Within PET-OMat-S (machine-learned potential), Zr2TiC2 [No. 12] (remark: without LO-TO splitting) is found to have a highest Γ-point phonon frequency of 596 cm^-1.

Within GGA-PBEsol, Y2Cu6Al [P-3m1] (remark: without LO-TO splitting) is found to have a highest Γ-point phonon frequency of 310 cm^-1.

Cs2PbF2Cl2 [No. 139] was studied in GGA-PBEsol (remark: without LO-TO splitting), where its highest Γ-point phonon frequency equals 185 cm^-1.

Within EAM (force field), NiAu2 [No. 12] (remark: without LO-TO splitting) is found to have a highest Γ-point phonon frequency of 213 cm^-1.

SrGa6 [No. 125] was studied in SevenNet-l3i5 (machine-learned potential) (remark: without LO-TO splitting), where its highest Γ-point phonon frequency equals 189 cm^-1.

Au3Ag2CuIn2 [No. 8] was studied in GGA-PBEsol (remark: without LO-TO splitting), where its highest Γ-point phonon frequency equals 192 cm^-1.

Within GGA-PBEsol, WRuB4 [No. 187] (remark: without LO-TO splitting) is found to have a highest Γ-point phonon frequency of 760 cm^-1.

Within PET-OMat-S (machine-learned potential), Au2GaSn2 [Cmc21] (remark: without LO-TO splitting) is found to have a highest Γ-point phonon frequency of 177 cm^-1.